| Crystal | Symmetry | Method | Remark | ΔE$_f$ [eV atom⁻¹] |
|---|---|---|---|---|
| Hf$_4$Nb$_3$ | Imm2 | GGA-PBE | - | 0.18 |
| Ca$_2$ScNbO$_6$ | P4/mmm | GGA-PBE | - | -2.99 |
| ZrWSe8 | P422 | WC | doubtful: it includes the strain energy of another functional's geometry | -0.53 |
| Co$_6$Cu | P$\bar{3}$m1 | PET-OMat-S (machine-learned potential) | - | 0.04 |
| Ge2Pb9C | P3m1 | GGA-PBEsol | - | 0.62 |
| Sn$_5$ZnO$_6$ | Cm | MACE-MPA-0 (machine-learned potential) | - | -1.35 |
| YInGeMoS$_8$ | I$\bar{4}$m2 | DFT-LDA | doubtful: it includes the strain energy of another functional's geometry | -0.67 |
| KNa$_3$Co$_4$F$_{12}$ | Pm | PBE+U | - | -2.63 |
| GaB$_5$N$_4$P$_2$ | Amm2 | SevenNet-l3i5 (machine-learned potential) | doubtful: it includes the strain energy of another functional's geometry | -0.27 |
| Ir$_2$PtPdSi$_4$ | Pm | GGA-PBEsol | - | -0.74 |
| NaAlSi | P4/nmm | GGA-PBE | doubtful: it includes the strain energy of another functional's geometry | -0.10 |
| SrAl$_2$ZrO$_6$ | P4/mmm | r²SCAN | - | -3.23 |